Simulation summary

## K<sub>2</sub>ZnO<sub>2</sub> (space group Ibam, no. 72)
DD-RSH-CAM with spin-orbit coupling results
computed excess of the least direct gap over the band gap by DD-RSH-CAM: 0.00 eV

## ordered Mg<sub>0.5</sub>Zn<sub>0.5</sub>S (space group I-42d, no. 122)
DD-RSH-CAM with spin-orbit coupling results
computed excess of the least direct gap over the band gap by DD-RSH-CAM: 0.00 eV

## SrCd<sub>2</sub>I<sub>6</sub> (space group P-31m, no. 162)
DD-RSH-CAM with spin-orbit coupling results
computed excess of the least direct gap over the band gap by DD-RSH-CAM: 0.00 eV

## Na<sub>9</sub>(N<sub>3</sub>)Cl<sub>8</sub> (space group C2/m, no. 12)
DD-RSH-CAM results
computed excess of the least direct gap over the band gap by DD-RSH-CAM: 0.51 eV

## potassium trichlorostannate (space group Cmc2<sub>1</sub>, no. 36)
DD-RSH-CAM with spin-orbit coupling results
computed excess of the least direct gap over the band gap by DD-RSH-CAM: 0.16 eV